Zr2PtPdCu2In2 (P-4m2, tetragonal) | DFT (LDA) | density of states within about 0.4 eV of the Fermi level 0.418 states/eV per atom
Y5Ni2Sn (Fmmm, orthorhombic), neutral tin-site vacancy (V_Sn), 32-atom simulation cell, with respect to the elemental phases | DFT-r2SCAN | formation energy 2.94 eV
KGeH3 (P21/m, monoclinic) | DFT-r2SCAN | hole mass (harmonic mean over directions) 1.202 m_e | shear modulus (Hill average) 8.02 GPa | Young's modulus (Hill average) 19.93 GPa | Poisson's ratio (Hill average) 0.243 | longitudinal speed of sound in a polycrystal 3.225 km/s | transverse speed of sound in a polycrystal 1.880 km/s
(010) SrPS4 surface (P-1, triclinic), t_film = 12.7 Å | HSE12 | ionization energy 7.35 eV
(101) Ru4RhAl5 surface (P4/m, tetragonal), t_film = 10.8 Å | DFT-PBEsol | density of states within about 0.2 eV of the Fermi level 0.841 states/eV per atom
pyrite-type RuO2, ruthenium-site hafnium (Hf_Ru), sublattice concentration 1/8 | DFT-r2SCAN | lattice constant a 4.885 Å | mean distance from the doped site to its 6 nearest neighbours 2.083 Å | change in volume per atom 2.940 %
(100) IrB surface (Cmcm, orthorhombic), t_film = 8.1 Å | r2SCAN+SOC | work function 5.01 eV
Ba4Ag2O (P21/m, monoclinic) | SevenNet-0 (machine-learned potential) | formation energy -0.93 eV/atom
Ca4CuAg3Te4F4 (I-42m, tetragonal) | SOGGA11-X (remark: doubtful: it includes the strain energy of another functional's geometry) | energy of mixing from CaCuTeF and CaAgTeF in the P4/nmm structure 9.508 meV/atom
In6TeS2Se3 (P3m1, trigonal), sulfur-site phosphorus (P_S) (site 1 of 2), doped with 12.5% phosphorus | r2SCAN+D3(BJ) | net spin moment of the cell 1 μB | largest spin moment on one atom 0.304 μB
MoGeSi (P4/nmm) | r2SCAN+SOC (remark: doubtful: it includes the strain energy of another functional's geometry) | formation energy -0.31 eV/atom
(10-10) La6InSn2 surface (P-62m, hexagonal), t_film = 22.6 Å | DFT (LDA) (remark: doubtful: it includes the strain energy of another functional's geometry) | surface energy 0.95 J/m2
InGa3Al2P6 (C2, monoclinic), neutral indium self-interstitial (In_i), 36-site supercell | DFT-HSE06 | calculated widest gap near the Fermi level 1.476 eV | calculated gap between filled and empty levels 0.000 eV
Nb9Mo7 (Pm-3m, cubic) | HSE12 | density of states within about 0.4 eV of the Fermi level 0.628 states/eV per atom
TaSi4C5 (P3m1), Sb substituting for Ta, 1 in 4 | DFT-PBEsol | substitution energy 2.99 eV
Zr3C2 (R-3m, rhombohedral) | DFT-PBEsol | density of states within about 0.2 eV of the Fermi level 0.402 states/eV per atom